| compound | symmetry | system | functional | remark | isotropic ¹¹⁵In hyperfine coupling a [MHz] | axial ¹¹⁵In hyperfine coupling b (A∥ = a + 2b) [MHz] |
|---|---|---|---|---|---|---|
| bixbyite In₂O₃ | Ia3̄ | O-site As, charge +2, spin 1/2, about C1 symmetry, nucleus: In with 6 O at 2.10 to 2.24 Å, 3.27 Å from the atom with the most spin | r2SCAN on HSE06 geometries | this charge is never the stable one; the isotropic part lacks core polarization | 29.1 | 2.30 |